{"compound": "a-Al2O3 with OH coverage of 7.2 nm⁻²", "system": "C atom (bonded to 3 H and C; one of 8 alike) of intact adsorbed Hf(NEt2)4, θ = 0.45 nm⁻²", "method": "HSE06 ΔSCF on r²SCAN+rVV10 geometries", "remark": "not checked against measurements; one small patch, and a learned potential made the glass; the surface is metastable, as it has a lower form; at best metastable, as a reacted form is lower", "core-level C 1s binding-energy shift (relative to C bonded to 3 H and C in gaseous Hf(NEt2)4) [eV]": -0.91}
{"compound": "bare AlN(10-10)", "system": "C atom (in C3H7O; bonded to 3 H and C; C-C 1.54 Å) of reacted iPrOH (split into C3H7O (on Al) and H (on N)), coverage 1.08 per nm²", "method": "HSE06 ΔSCF on r²SCAN+rVV10 geometries", "remark": "not checked against measurements; other products may be lower", "C 1s core-level shift (CLS) relative to C bonded to 3 H and C in gas-phase iPrOH, averaged over 2 such atoms [eV]": -1.04}
{"compound": "Si3N4(0001) (β phase, NH2: 6.0 nm⁻², NH: 6.0 nm⁻²)", "system": "C atom (in C5HF6O2, which has no bond to the surface; bonded to O and 2 C; one of 2 alike) of reacted hexafluoroacetylacetone (enol) (split into C5HF6O2 (with no bond to the surface) and H (on N)), θ = 0.67 nm⁻²", "method": "PBEsol ΔSCF on r²SCAN+rVV10 geometries", "remark": "not checked against measurements; other products may be lower; less sure, as electrons probably drifted into a level that the hole pulls down", "core-level C 1s binding-energy shift (relative to C bonded to O and 2 C in gaseous Hhfac, a mean over 2 such atoms) [eV]": -3.40}
{"compound": "surface-hydroxylated m-HfO2(001) (7.6 OH_br/nm²)", "system": "C atom (in C11H24N3Zr; bonded to H, 2 C and Zr) of reacted ZrCp(NMe2)3 (turned into C11H24N3Zr (with H from the slab, on Hf and O)), θ = 0.95 nm⁻²", "method": "PBEsol ΔSCF on r²SCAN+rVV10 geometries", "remark": "not checked against measurements; other products may be lower", "carbon 1s core-level binding-energy shift relative to carbon bonded to H, 2 carbon and Zr in gaseous cyclopentadienyltris(dimethylamino)zirconium [eV]": -1.27}
{"compound": "silicon (100) surface in the 2×1 reconstruction with one fluorine atom bonded to each dimer atom", "system": "C atom (in C9H17HfN2; bonded to 3 H and N; one of 4 alike) of reacted HfCp(NMe2)3 (split into C9H17FHfN2 (with F from the slab, with no bond to the surface) and C2H6N (on Si)), θ = 0.85 nm⁻²", "method": "r²SCAN ΔSCF on r²SCAN+rVV10 geometries", "remark": "not checked against measurements; other products may be lower", "shift in C 1s core-electron binding energy (CEBE) from C coordinated to 3 H and one N in an isolated HfCp(NMe2)3 molecule [eV]": 0.45, "initial-state contribution to the C 1s core-level shift relative to C bonded to 3 H and N in gas-phase HfCp(NMe2)3 [eV]": 1.32, "C 1s final-state shift with respect to C bonded to 3 H and N in the free HfCp(NMe2)3 molecule [eV]": -0.87}
{"compound": "Ru(0001)-(2×2) with 0.25 ML of O in hcp sites", "system": "C atom (in CH3Zn; bonded to 3 H and Zn) of reacted ZnMe2 (split into CH3Zn (on Ru) and CH3 (on Ru)), θ = 0.99 nm⁻²", "method": "r²SCAN ΔSCF on r²SCAN+rVV10 geometries", "remark": "not checked against measurements; other products may be lower", "ΔBE(C 1s) + Φ(adsorbate-free surface), relative to C coordinated to 3 H and one Zn in gaseous ZnMe2 [eV]": -1.50, "initial-state part of the C 1s shift (relative to C bonded to 3 H and Zn in gaseous ZnMe2, after adding the adsorbate-free surface's work function) [eV]": 0.57, "final-state (screening) part of the C 1s shift (relative to C bonded to 3 H and Zn in gaseous ZnMe2, after adding the adsorbate-free surface's work function) [eV]": -2.07}
{"compound": "Ir(111) (clean surface)", "system": "C atom (in C2H4; bonded to 2 H and C, and to Ir of the surface; one of 2 alike) of the adsorbed product of the step Et* → CH2=CH2* + H* (earlier: Et is adsorbed alone), θ = 0.98 nm⁻²", "method": "PBEsol ΔSCF on r²SCAN+rVV10 geometries", "remark": "not checked against measurements; the product may have lower forms", "C 1s binding energy shift with respect to C bound to 3 H and another C in gaseous C2H6 (adsorbate-free surface's work function added) [eV]": -2.00}
{"compound": "Pd(111) (clean surface)", "system": "C atom (in CH3; bonded to 3 H, and to Pd of the surface; one of 2 alike) of reacted InMe3 (split into CH3In (on Pd) and 2 × CH3 (on Pd)), θ = 0.95 nm⁻²", "method": "RPBE ΔSCF on r²SCAN+rVV10 geometries", "remark": "not checked against measurements; other products may be lower", "chemical shift ΔEb of the C 1s core level, vacuum-referenced by adding the adsorbate-free surface's work function, relative to C bound to 3 H and In in an isolated In(CH3)3 molecule [eV]": -1.29}
{"compound": "zincblende InP", "space_group": "F-43m, no. 216", "system": "pair made of carbon incorporated on the phosphorus sublattice and phosphorus on the indium site (C_P–P_In), charge -1, atom: C with 1 P at 1.73 Å and 3 In at 2.32 Å, part of the defect", "method": "PBEsol ΔSCF on r²SCAN geometries", "remark": "such values missed their lab check; one k-point can split like atoms by about 0.3 eV", "C 1s core-level shift with respect to C_P in the -1 charge state [eV]": 0.38}
{"compound": "bare m-ZrO2(-111) surface", "system": "C atom (in C6H18HfN3; bonded to 3 H and N; one of 6 alike) of the adsorbed product of the step Hf(NMe2)4 → Hf(NMe2)3* + NMe2*, θ = 0.75 nm⁻²", "method": "r²SCAN ΔSCF on r²SCAN+rVV10 geometries", "remark": "not checked against measurements; the product may have lower forms", "core-level C 1s binding-energy shift relative to C bonded to 3 H and N in gaseous Hf(NMe2)4, a mean over 8 such atoms [eV]": -0.13, "initial-state part of the C 1s shift relative to C bonded to 3 H and N in gaseous Hf(NMe2)4, a mean over 8 such atoms [eV]": 0.78, "final-state effect on the carbon 1s binding-energy shift relative to carbon bonded to 3 H and N in gas-phase Hf(NMe2)4, averaged over 8 such sites [eV]": -0.91}
{"compound": "4H-SiC", "system": "pair made of gallium incorporated on the silicon sublattice and the carbon self-interstitial (Ga_Si–C_i), 4H polytype, charge +1, on the Si site with 4 C at 1.89 to 1.90 Å and the C site with 4 Si at 1.89 Å, atom: C with 1 C at 1.25 Å, 1 Si at 1.80 Å and 1 Ga at 2.07 Å, part of the defect", "method": "PBEsol ΔSCF on r²SCAN geometries", "remark": "such values missed their lab check; less sure, as charge may have moved towards the hole", "C 1s XPS chemical shift vs. the mean of all carbon sites in the defect-free crystal [eV]": 1.74}
{"compound": "nitrided SiO2 on the polar faces of 4H-SiC", "system": "C atom (bonded to 1 H at 1.11 Å and 3 Si at 1.88 to 1.91 Å; bonded to the added H; 0.6 Å into the 4H-SiC from the interface at the Si face (0001) of 4H-SiC) at Al on Si's site with added H (charge 0; 1.5 Å into the 4H-SiC from the interface at the Si face (0001) of 4H-SiC) in a stack", "method": "r²SCAN ΔSCF on HSE06 geometries", "remark": "atoms' shifts narrowly missed their lab check; one small model of the interface", "C 1s core-level shift (CLS) referenced to the average binding energy inside the 4H-SiC with the defect absent [eV]": 0.71}
{"compound": "wurtzite (B4) ZnO with a bare (10-10) surface", "system": "C atom (bonded to 2 H, C and S) of intact adsorbed EtSH, θ = 0.75 nm⁻²", "method": "PBEsol ΔSCF on r²SCAN+rVV10 geometries", "remark": "not checked against measurements; at best metastable, as a reacted form is lower", "ΔBE(C 1s) relative to C bonded to 2 H, C and S in gaseous C2H5SH [eV]": -0.40}
{"compound": "a-SiO2 with OH coverage of 4.1 nm⁻²", "system": "C atom (in C4H10AlO; bonded to 3 H and Al) of reacted AlMe2(OiPr) (split into C4H10AlO (on O) and CH3 (on Si)), θ = 0.69 nm⁻²", "method": "HSE06 ΔSCF on r²SCAN+rVV10 geometries", "remark": "not checked against measurements; one small patch, and a learned potential made the glass; the surface is metastable, as it has a lower form; other products may be lower", "C 1s core-level shift with respect to C bound to 3 H and Al in gaseous dimethylaluminum isopropoxide [eV]": 0.07}
{"compound": "Cu(111) (clean surface)", "system": "C atom (bonded to 3 H and Si) of intact adsorbed SiMe(OMe)3, θ = 1.14 nm⁻²", "method": "RPBE ΔSCF on r²SCAN+rVV10 geometries", "remark": "not checked against measurements; the hole is probably overscreened in this small cell", "core-level C 1s binding-energy shift (relative to C bonded to 3 H and Si in gaseous SiMe(OMe)3, after adding the adsorbate-free surface's work function) [eV]": -0.17}
{"compound": "bare Co(0001)", "system": "C atom (bonded to O and 2 C, and to Co of the surface; one of 2 alike) of intact adsorbed acetylacetone (enol), coverage 1.19 per nm²", "method": "PBEsol ΔSCF on r²SCAN+rVV10 geometries", "remark": "not checked against measurements", "core-level C 1s binding-energy shift (relative to C bonded to O and 2 C in gaseous Hacac, C-O 1.25 Å, C-C 1.43 to 1.50 Å, after adding the adsorbate-free surface's work function) [eV]": -2.19}